crystal & case & functional & remark & splitting of the top two valence bands at K [meV] & mean electrostatic potential at the upper layer's atoms minus the lower's [mV] \\
\hline
R-type WSe₂ homobilayer with AbA BcB stacking & compressed along the stacking direction at 4 GPa, stacking written bottom first, anions in caps & HSE06 on r2SCAN+rVV10 geometries & not checked against measurements & 112 & -90.2 \\
R-type MoSe₂ homobilayer with AbA BcB stacking & biaxial strain of -2%, stacking sequence read from the bottom up, capital letters denote anions & HSE06 on r2SCAN+rVV10 geometries & not checked against measurements & 43 & -37.3 \\